* amorphous InGaZnO4, Ga atom (with a share of the trapped electrons; neighbours O at 1.85, 1.86 and 1.93 Å; nearest metal In at 2.73 Å; 1.71 Å from the defect) at an O vacancy (charge 0; the missing O was bonded to 2 In and 1 Ga; nearest metals In at 1.4 Å, Ga at 1.7 Å, In at 2.2 Å, Ga at 3.7 Å and Ga at 3.7 Å): r2SCAN meta-GGA (remark: a learned potential made the glass) increase in s-electron count within the atomic sphere relative to the same atom without the defect 0.07